In-Ga-Zn oxide (amorphous, 2:1:3 metal atomic ratio), O atom (bonded to 2 In and 1 Ga; 3.80 Å from the defect) at an O vacancy (charge +2; the missing O was bonded to 1 In, 1 Ga and 2 Zn; nearest metals Zn at 2.1 Å, Zn at 2.2 Å, In at 2.4 Å, Ga at 2.5 Å and In at 3.0 Å) | LAK on r²SCAN geometries (remark: such values missed their lab check; a learned potential made the glass) | nuclear quadrupole coupling constant C_Q of ¹⁷O: 4.62 MHz
amorphous In-Zn oxide (In:Zn = 1:5), O atom (bonded to 4 Zn; 2.96 Å from the defect) at an O vacancy holding two H (charge 0; as two H on metals; the missing O was bonded to 1 In and 3 Zn; nearest metals Zn at 2.0 Å, Zn at 2.1 Å, In at 2.4 Å, Zn at 2.6 Å and Zn at 2.6 Å) | LAK on r²SCAN geometries (remark: such values missed their lab check; a learned potential made the glass) | nuclear quadrupole coupling constant C_Q of ¹⁷O: 2.22 MHz
In-Ga-Zn oxide (amorphous, 1:1:2 metal atomic ratio), O atom (bonded to 2 In and 1 Ga at 1.85 to 2.22 Å), defect-free, quenched sample 5 | r²SCAN with semicore states (remark: such values missed their lab check; a learned potential made the glass) | nuclear quadrupole coupling constant C_Q of ¹⁷O: 5.74 MHz
In-Ga-Zn oxide (amorphous, 1:3:2 metal atomic ratio), O atom (bonded to 2 Ga and 1 Zn at 1.84 to 1.96 Å), defect-free, quenched sample 1 | LAK on r²SCAN geometries (remark: such values missed their lab check; a learned potential made the glass; the sign means little, as η is near 1) | nuclear quadrupole coupling constant C_Q of ¹⁷O: -2.37 MHz
amorphous In-Ga-Zn oxide (In:Ga:Zn = 3:1:1), O atom (bonded to 2 In and 1 Zn; 3.29 Å from the defect) at an O vacancy holding one H (charge +1; as H on metal; the missing O was bonded to 1 In and 3 Zn; nearest metals Zn at 2.0 Å, Zn at 2.1 Å, Zn at 2.4 Å, In at 2.5 Å and In at 3.0 Å) | LAK on r²SCAN geometries (remark: such values missed their lab check; a learned potential made the glass) | nuclear quadrupole coupling constant C_Q of ¹⁷O: 3.20 MHz
amorphous InGaZnO4 of low density (5.53 g/cm³), O atom (bonded to 1 In, 1 Ga and 1 Zn; to 1 In, 1 Ga and 2 Zn without the defect; 1.81 Å from the defect) at interstitial H (charge -1; as a hydroxyl; nearest metals Zn at 2.3 Å, In at 2.6 Å, Zn at 2.9 Å, In at 2.9 Å and Ga at 2.9 Å) | r2SCAN meta-GGA (remark: such values missed their lab check; a learned potential made the glass; metals trap two of the electrons, and in HSE06 such forms are almost never as stable as charge +1) | nuclear quadrupole coupling constant C_Q of ¹⁷O: -3.91 MHz | electric field gradient asymmetry parameter: 0.53
amorphous oxide of In and Ga in the atomic ratio 3:1, O atom (bonded to 2 In and 1 Ga at 1.84 to 2.20 Å), defect-free, quenched sample 3 | r2SCAN meta-GGA (remark: such values missed their lab check; a learned potential made the glass) | nuclear quadrupole coupling constant C_Q of ¹⁷O: 5.86 MHz | electric field gradient asymmetry parameter: 0.58
In-Ga-Zn oxide (amorphous, 4:2:3 metal atomic ratio), O atom (bonded to 1 In and 2 Ga; 1.82 Å from the defect) at interstitial H (charge -1; as a hydroxyl; nearest metals Zn at 2.3 Å, Ga at 2.5 Å, Zn at 2.6 Å, In at 2.8 Å and Zn at 2.9 Å) | HSE06 on r²SCAN geometries (remark: such values missed their lab check; a learned potential made the glass; it may ionize in a larger cell; metals trap two of the electrons, and in HSE06 such forms are almost never as stable as charge +1; includes a lasting rearrangement of the glass) | nuclear quadrupole coupling constant C_Q of ¹⁷O: 4.84 MHz
amorphous In-Zn oxide (In:Zn = 1:1), O atom (bonded to 4 In at 2.10 to 2.31 Å), defect-free, quenched sample 3 | LAK on r²SCAN geometries (remark: such values missed their lab check; a learned potential made the glass) | nuclear quadrupole coupling constant C_Q of ¹⁷O: 5.32 MHz
amorphous oxide of In and Zn in the atomic ratio 1:3, O atom (neighbours Zn at 1.94 Å (which has 4 O), Zn at 1.97 Å (4 O), In at 2.29 Å (5 O), In at 2.47 Å (6 O); 1.57 Å from the defect) at an O vacancy holding one H (charge -1; as H on metal; the missing O was bonded to 2 In and 2 Zn; nearest metals Zn at 1.8 Å, In at 2.0 Å, In at 2.3 Å, Zn at 2.4 Å and Zn at 3.3 Å) | HSE06 on r²SCAN geometries (remark: such values missed their lab check; a learned potential made the glass; it may ionize in a larger cell; metals trap two of the electrons, and in HSE06 such forms are almost never as stable as charge +1) | nuclear quadrupole coupling constant C_Q of ¹⁷O: 1.87 MHz | electric field gradient asymmetry parameter: 0.60
In-Ga-Zn oxide (amorphous, 1:2:1 metal atomic ratio), O atom (bonded to 1 In and 2 Ga; 3.85 Å from the defect) at interstitial H (charge +1; as a hydroxyl; nearest metals Ga at 2.3 Å, Zn at 2.4 Å, Ga at 2.5 Å, Zn at 2.7 Å and Ga at 2.9 Å) | LAK on r²SCAN geometries (remark: such values missed their lab check; a learned potential made the glass) | nuclear quadrupole coupling constant C_Q of ¹⁷O: 4.38 MHz
amorphous oxide of In and Ga in the atomic ratio 1:5, O atom (bonded to 1 In and 2 Ga at 1.81 to 2.32 Å), defect-free, quenched sample 1 | r2SCAN meta-GGA (remark: such values missed their lab check; a learned potential made the glass) | nuclear quadrupole coupling constant C_Q of ¹⁷O: 5.20 MHz | electric field gradient asymmetry parameter: 0.85
amorphous In-Ga-Zn oxide (In:Ga:Zn = 1:1:4), O atom (bonded to 1 Ga and 3 Zn; 3.31 Å from the defect) at an O vacancy (charge +2; the missing O was bonded to 1 In and 3 Zn; nearest metals Zn at 2.4 Å, Zn at 2.4 Å, Zn at 2.4 Å, In at 2.6 Å and Zn at 3.1 Å) | LAK on r²SCAN geometries (remark: such values missed their lab check; a learned potential made the glass; includes a lasting rearrangement of the glass; the sign means little, as η is near 1) | nuclear quadrupole coupling constant C_Q of ¹⁷O: -1.33 MHz
In-Ga-Zn oxide (amorphous, 10:1:1 metal atomic ratio), O atom (bonded to 4 In; 3.32 Å from the defect) at interstitial H (charge +1; as a hydroxyl; nearest metals In at 2.5 Å, In at 2.6 Å, In at 2.8 Å, In at 2.9 Å and In at 2.9 Å) | r2SCAN meta-GGA (remark: such values missed their lab check; a learned potential made the glass; the structure isn't a minimum in HSE06; includes a lasting rearrangement of the glass) | nuclear quadrupole coupling constant C_Q of ¹⁷O: -2.83 MHz | electric field gradient asymmetry parameter: 0.07
amorphous In-Ga-Zn oxide (In:Ga:Zn = 5:1:6), O atom (bonded to 1 Ga and 3 Zn; 2.75 Å from the defect) at an O vacancy holding one H (charge +1; as H on metal; the missing O was bonded to 1 In, 1 Ga and 1 Zn; nearest metals Ga at 1.8 Å, Zn at 2.0 Å, In at 2.5 Å, Zn at 3.3 Å and In at 3.8 Å) | HSE06 on r²SCAN geometries (remark: such values missed their lab check; a learned potential made the glass) | nuclear quadrupole coupling constant C_Q of ¹⁷O: -3.49 MHz
amorphous oxide of In and Ga in the atomic ratio 1:1, O atom (bonded to 1 In and 2 Ga; 3.76 Å from the defect) at interstitial H (charge -1; as a hydroxyl; nearest metals Ga at 2.4 Å, Ga at 2.5 Å, In at 2.7 Å, In at 2.7 Å and Ga at 2.7 Å) | LAK on r²SCAN geometries (remark: such values missed their lab check; a learned potential made the glass; metals trap two of the electrons, and in HSE06 such forms are almost never as stable as charge +1; includes a lasting rearrangement of the glass) | nuclear quadrupole coupling constant C_Q of ¹⁷O: 6.00 MHz